formula	case	functional	remark	standard Gibbs energy change at 25 °C [kJ/mol]
aqueous conversion of [Zn(C7H5O2)(H2O)5]⁺ (octahedral, singlet, ligand bound by 1 carboxyl O) to [Zn(C7H5O2)(H2O)4]⁺ (octahedral, singlet, ligand bound by 2 carboxyl O)	balanced by liquid water; ligand, in any protonation state: benzoate	ωB97M-V/SMD//B3LYP-D4 with 12 explicit outer waters and a learned potential's vibrations	not checked against measurements; unsure by about 10 kJ/mol	0.0
aqueous conversion of [VO2(C4H6O6)(H2O)3]⁺ (distorted octahedral, singlet, ligand bound by 1 carboxyl O, protonated at alcohol O ×2 and carboxyl O ×2) to [VO(C4H5O6)(OH)(H2O)2]⁺ (octahedral, singlet, ligand bound by 1 alcohol O and 1 carboxyl O, protonated at alcohol O and carboxyl O ×2)	balanced by liquid water; ligand, in any protonation state: L-tartrate	LC-ωPBE-D3(BJ)/SMD//B3LYP-D4 with no outer waters	not checked against measurements	-18.6
the aqueous conversion of [Mn(NH3)5(H2O)]²⁺ (octahedral, sextet) to [Mn(NH3)5]²⁺ (trigonal bipyramidal, sextet)	balanced by liquid water	r²SCAN-D4/SMD//B3LYP-D4 with no outer waters	not checked against measurements	7.6
aqueous conversion of [Hf(C4H4O6)(H2O)6]²⁺ (square antiprismatic, singlet, ligand bound by 1 alcohol O and 1 carboxyl O, protonated at alcohol O and carboxyl O) to [Hf(C4H5O6)(OH)(H2O)6]²⁺ (dodecahedral, singlet, ligand bound by 1 carboxyl O, protonated at alcohol O ×2 and carboxyl O)	balanced by liquid water; ligand, in any protonation state: L-tartrate	LC-ωPBE-D3(BJ)/SMD//B3LYP-D4 with no outer waters	not checked against measurements	27.1
aqueous conversion of [Zn(CH2N5)(H2O)5]⁺ (octahedral, singlet, ligand bound by 1 ring N) to [Zn(CH2N5)(H2O)4]⁺ (trigonal bipyramidal, singlet, ligand bound by 1 ring N)	balanced by liquid water; ligand, in any protonation state: 5-aminotetrazolate	LC-ωPBE-D3(BJ)/SMD//B3LYP-D4 with no outer waters	not checked against measurements	0.9
aqueous conversion of [RuOF4(H2O)] (octahedral, triplet) to [RuOF4] (square pyramidal, singlet)	liquid water as the balancing species	r²SCAN-D4/SMD//B3LYP-D4 with no outer waters	not checked against measurements	33.7
aqueous conversion of [Ga(SO3)(H2O)5]⁺ (octahedral, singlet, ligand bound by 1 O) to [Ga(SO3)(H2O)4]⁺ (octahedral, singlet, ligand bound by 2 O)	balanced by liquid water; ligand, in any protonation state: sulfite	PBE0-D3(BJ)/SMD//B3LYP-D4 with no outer waters	not checked against measurements	9.4
aqueous conversion of [Zn(CH2N5)2(H2O)4] (octahedral, singlet, ligand bound by 2 ring N) to [Zn(CH2N5)2(H2O)3] (trigonal bipyramidal, singlet, ligand bound by 2 ring N)	balanced by liquid water; ligand, in any protonation state: 5-aminotetrazolate	LC-ωPBE-D3(BJ)/SMD//B3LYP-D4 with no outer waters	not checked against measurements	-10.0
the aqueous conversion of [Zn(C3H4N2)(OH)(H2O)3]⁺ (trigonal bipyramidal, singlet, ligand bound by 1 ring N, protonated at ring N) to [Zn(C3H3N2)(H2O)5]⁺ (octahedral, singlet, ligand bound by 1 ring N)	balanced by liquid water; ligand, in any protonation state: imidazole	ωB97M-V/SMD//B3LYP-D4 with 12 explicit outer waters and a learned potential's vibrations	not checked against measurements; unsure by about 10 kJ/mol	13.0
aqueous conversion of [Fe(H2PO2)(H2O)5]²⁺ (octahedral, sextet, ligand bound by 1 O) to [Fe(H2PO2)(H2O)6]²⁺ (pentagonal bipyramidal, sextet, ligand bound by 1 O)	balanced by liquid water; ligand, in any protonation state: hypophosphite	LC-ωPBE-D3(BJ)/SMD//B3LYP-D4 with no outer waters	not checked against measurements	45.5
the aqueous conversion of [Ga(C2H7NO)(H2O)4]³⁺ (octahedral, singlet, ligand bound by 1 alcohol OH and 1 amine N, protonated at coordinated alcohol O) to [Ga(C2H7NO)(H2O)5]³⁺ (octahedral, singlet, ligand bound by 1 amine N, protonated at alcohol O)	balanced by liquid water; ligand, in any protonation state: ethanolamine	LC-ωPBE-D3(BJ)/SMD//B3LYP-D4 with no outer waters	not checked against measurements	19.4
the aqueous conversion of [Co(H3SiO4)(H2O)5]⁺ (octahedral, quartet, ligand bound by 1 O, protonated at O ×3) to [Co(H3SiO4)(H2O)4]⁺ (trigonal bipyramidal, quartet, ligand bound by 1 O, protonated at O ×3)	balanced by liquid water; ligand, in any protonation state: silicate	r²SCAN-D4/SMD//B3LYP-D4 with no outer waters	not checked against measurements	18.2
aqueous-phase transformation of octahedral [GeF$_5$(H$_2$O)]⁻ (S = 0) into trigonal bipyramidal [GeF$_5$]⁻ (S = 0)	liquid water as the balancing species	LC-ωPBE-D3(BJ)/SMD//B3LYP-D4 with no outer waters	not checked against measurements	12.2
aqueous conversion of [B(C6H5O2)(OH)2] (trigonal planar, singlet, ligand bound by 1 phenolic O, protonated at phenolic O) to [B(C6H4O2)(OH)] (trigonal planar, singlet, ligand bound by 2 phenolic O)	balanced by liquid water; ligand, in any protonation state: catecholate	ωB97M-V/SMD//B3LYP-D4 with 12 explicit outer waters and a learned potential's vibrations	not checked against measurements; unsure by about 10 kJ/mol	29.0
aqueous conversion of [Ni(C6H6NO6)(H2O)2]⁻ (octahedral, triplet, ligand bound by 1 amine N and 3 carboxyl O) to [Ni(C6H6NO6)(H2O)3]⁻ (octahedral, triplet, ligand bound by 1 amine N and 2 carboxyl O)	balanced by liquid water; ligand, in any protonation state: nitrilotriacetate	PBE0-D3(BJ)/SMD//B3LYP-D4 with no outer waters	not checked against measurements	25.2
aqueous conversion of [MoCl(OH)4(H2O)]⁻ (distorted octahedral, triplet) to [MoCl(OH)4]⁻ (trigonal bipyramidal, triplet)	liquid water as the balancing species	r²SCAN-D4/SMD//B3LYP-D4 with no outer waters	not checked against measurements	-10.9
aqueous conversion of [Ti(NH3)(OH)4] (trigonal bipyramidal, singlet) to [TiO(NH3)(OH)2] (tetrahedral, singlet)	liquid water as the balancing species	PBE0-D3(BJ)/SMD//B3LYP-D4 with no outer waters	not checked against measurements	12.1
aqueous conversion of [Hf(C3H2O4)(OH)2(H2O)3] (distorted pentagonal bipyramidal, singlet, ligand bound by 2 carboxyl O) to [Hf(C3H2O4)(OH)2(H2O)2] (octahedral, singlet, ligand bound by 2 carboxyl O)	balanced by liquid water; ligand, in any protonation state: malonate	ωB97M-V/SMD//B3LYP-D4 with no outer waters	not checked against measurements	-10.5
aqueous conversion of [LaCl(H2O)7]²⁺ (square antiprismatic, singlet) to [LaCl(H2O)8]²⁺ (tricapped trigonal prismatic, singlet)	liquid water as the balancing species	PBE0-D3(BJ)/SMD//B3LYP-D4 with no outer waters	not checked against measurements	3.8
aqueous conversion of [Ge(OH)(H2O)3]⁺ (seesaw, singlet) to [Ge(OH)(H2O)2]⁺ (trigonal pyramidal, singlet)	liquid water as the balancing species	PBE0-D3(BJ)/SMD//B3LYP-D4 with no outer waters	not checked against measurements	-7.7
aqueous conversion of [Cd(C6H4O2)(H2O)3] (distorted square pyramidal, singlet, ligand bound by 2 phenolic O) to [Cd(C6H5O2)(OH)(H2O)] (seesaw, singlet, ligand bound by 1 phenolic O and 1 phenolic OH, protonated at coordinated phenolic O)	balanced by liquid water; ligand, in any protonation state: catecholate	PBE0-D3(BJ)/SMD//B3LYP-D4 with no outer waters	not checked against measurements	12.5
aqueous-phase transformation of octahedral [GeF$_4$(OH)(H$_2$O)]⁻ (S = 0) into trigonal bipyramidal [GeF$_4$(OH)]⁻ (S = 0)	liquid water as the balancing species	ωB97M-V/SMD//B3LYP-D4 with 12 explicit outer waters and a learned potential's vibrations	not checked against measurements; unsure by about 10 kJ/mol	21.0
aqueous conversion of [Sc(OH)(H2O)5]²⁺ (octahedral, singlet) to [Sc(OH)(H2O)6]²⁺ (capped trigonal prismatic, singlet)	liquid water as the balancing species	ωB97M-V/SMD//B3LYP-D4 with 12 explicit outer waters and a learned potential's vibrations	not checked against measurements; unsure by about 10 kJ/mol	5.0
aqueous conversion of [Zr(SO3)(OH)2(H2O)4] (dodecahedral, singlet, ligand bound by 2 O) to [Zr(SO3)(OH)2(H2O)3] (pentagonal bipyramidal, singlet, ligand bound by 2 O)	balanced by liquid water; ligand, in any protonation state: sulfite	ωB97M-V/SMD//B3LYP-D4 with no outer waters	not checked against measurements	-21.7
aqueous conversion of [Fe(SO3)(H2O)5]⁺ (octahedral, sextet, ligand bound by 1 O) to [Fe(HSO3)(OH)(H2O)4]⁺ (octahedral, sextet, ligand bound by 1 O, protonated at O)	balanced by liquid water; ligand, in any protonation state: sulfite	r²SCAN-D4/SMD//B3LYP-D4 with no outer waters	not checked against measurements	12.2
aqueous conversion of [Zr(CO3)(OH)2(H2O)3] (pentagonal bipyramidal, singlet, ligand bound by 2 O) to [Zr(HCO3)(OH)3(H2O)2] (octahedral, singlet, ligand bound by 1 O, protonated at O)	balanced by liquid water; ligand, in any protonation state: carbonate	ωB97M-V/SMD//B3LYP-D4 with 12 explicit outer waters and a learned potential's vibrations	not checked against measurements; unsure by about 10 kJ/mol	43.0
aqueous conversion of [Ge(HPO4)(OH)3]⁻ (tetrahedral, singlet, ligand bound by 1 phosphoryl O, protonated at phosphoryl O) to [Ge(H2PO4)(OH)4(H2O)]⁻ (octahedral, singlet, ligand bound by 1 phosphoryl O, protonated at phosphoryl O ×2)	balanced by liquid water; ligand, in any protonation state: phosphate	LC-ωPBE-D3(BJ)/SMD//B3LYP-D4 with no outer waters	not checked against measurements	40.3
aqueous conversion of [LaF2(H2O)6]⁺ (dodecahedral, singlet) to [LaF2(H2O)4]⁺ (octahedral, singlet)	liquid water as the balancing species	LC-ωPBE-D3(BJ)/SMD//B3LYP-D4 with no outer waters	not checked against measurements	-1.2
aqueous conversion of [Ti(C6H11NO4)(OH)2] (distorted octahedral, singlet, ligand bound by 1 alcohol O, 1 alcohol OH, 1 amine N and 1 carboxyl O, protonated at coordinated alcohol O) to [Ti(C6H10NO4)(OH)(H2O)] (octahedral, singlet, ligand bound by 2 alcohol O, 1 amine N and 1 carboxyl O)	balanced by liquid water; ligand, in any protonation state: bicinate	PBE0-D3(BJ)/SMD//B3LYP-D4 with no outer waters	not checked against measurements	1.8
aqueous conversion of [WO2(C3H3O4)(OH)(H2O)] (distorted octahedral, singlet, ligand bound by 2 carboxyl O, protonated at carboxyl O) to [WO(C3H3O4)(OH)3(H2O)] (octahedral, singlet, ligand bound by 1 carboxyl O, protonated at carboxyl O)	balanced by liquid water; ligand, in any protonation state: malonate	LC-ωPBE-D3(BJ)/SMD//B3LYP-D4 with no outer waters	not checked against measurements	12.5
aqueous conversion of [Ag(C2H7NO)(H2O)]⁺ (distorted T-shaped, singlet, ligand bound by 1 alcohol OH and 1 amine N, protonated at coordinated alcohol O) to [Ag(C2H7NO)(H2O)]⁺ (linear, singlet, ligand bound by 1 amine N, protonated at alcohol O)	ligand, in any protonation state: ethanolamine	ωB97M-V/SMD//B3LYP-D4 with no outer waters	not checked against measurements	3.1
aqueous conversion of [Co(C3H10N2)(H2O)4]²⁺ (octahedral, quartet, ligand bound by 2 amine N) to [Co(C3H10N2)(H2O)3]²⁺ (trigonal bipyramidal, quartet, ligand bound by 2 amine N)	balanced by liquid water; ligand, in any protonation state: 1,3-diaminopropane	PBE0-D3(BJ)/SMD//B3LYP-D4 with no outer waters	not checked against measurements	7.5